compound  functional  height h of Ir above the top atoms of the bare surface [Å]  Ir displacement from the ideal lattice site [Å]  distance between Ir and the closest Si atom [Å]  distance between Ir and the closest Nb atom [Å]  Bader effective charge of Ir [e]  maximum displacement of the host atoms [Å]
Ir in place of one Si atom 4.1 Å below the Si-terminated NbSi2(10-12) surface  rev-vdW-DF2  -3.96  0.17  2.49  2.64  -1.23  0.23